Crystal & Symmetry & Case & Functional & Remark & Result \\
\hline
PdAu2CuIn2 & P3m1 & - & PBEsol & - & average DOS within approximately ±0.2 eV of the Fermi level 0.258 states/eV per atom \\
lanthanum cobalt platinum germanide La2CoPt3Ge4 & P-4m2 & FM & r2SCAN & - & net spin moment 0.13 μB/atom \\
intermetallic SrMg2Ag4 & I4/mmm & uniaxially strained by +3% along [110] & r2SCAN & doubtful & average DOS within approximately ±0.2 eV of the Fermi level 0.333 states/eV per atom \\
beryllium zinc telluride BeZnTe2 & P-4m2 & -1.5% equibiaxial strain in (001) & PBEsol & - & V/N 24.5 Å^3/atom \\
magnesium zinc cobalt sulfide MgZnCo4S8 & F-43m & -1% equibiaxial strain in (111) & evGW@r2SCAN & - & calculated minimum direct band gap 1.790 eV \\
intermetallic TaMnRhPt & Pmmm & uud spin arrangement & r2SCAN & - & calculated electronic band gap 0.00 eV \\
silver titanium fluoride Ag3TiF7 & R3m & - & PET-MAD-S 1.6 (machine-learned potential) & - & softest optical mode frequency at q = 0 (negative if unstable) 64.21 1/cm \\
Li2MgNi3H9 & P-3m1 & - & WC & - & average DOS within approximately ±0.4 eV of the Fermi level 0.135 states/eV per atom \\
palladium tungsten selenide Pd3WSe5 & R3 & - & PBEsol & - & average DOS within approximately ±0.2 eV of the Fermi level 0.476 states/eV per atom \\
ZrSiC2 & P3m1 & -0.75% equibiaxial strain in (0001) & MACE-MPA-0 (machine-learned potential) & - & V/N 13.4 Å^3/atom \\
intermetallic La3LuCo4Sn2 & Amm2 & - & PET-OMat-S (machine-learned potential) & - & incompressibility 68 GPa \\
HfTiCSi & Pm & +3% equibiaxial strain in (100) & r2SCAN-L & - & calculated electronic band gap 0.00 eV \\